Within transition-state theory on rev-vdW-DF2//r2SCAN+rVV10 (no better than guessing on published processes), the initial uptake of Mo(CO)6 after the inhibitor HCOOH (100 Pa; a full layer wherever it stays) on bare Mo(110) against amorphous Si₃N₄ having 4.3 NH₂ and 4.3 NH sites per nm² (precursor supplied at 10 Pa) (remark: this method missed its lab check on sticking probabilities; first steps on ideal surfaces, not a film's selectivity; one patch of a glass that a learned potential made; the slab has a lower form; this approach missed its lab check on selectivity; uptake on Si3N4 may be too high) is found to have a log10 of the uptake rate on Mo(110) over that on Si3N4 (150 °C) of -7.9.